Simulation summary

r²SCAN run on intermetallic LaRhGa3 (space group I4mm) finished: NN Rh–Ga separation = 2.44 Å, NN La–Ga separation = 3.22 Å
r²SCAN run on copper chromium hafnium sulfide Cu2Cr3HfS8 (space group Pmna) finished: NN Cu–S separation = 2.26 Å, NN Cr–S separation = 2.40 Å, NN Hf–S separation = 2.52 Å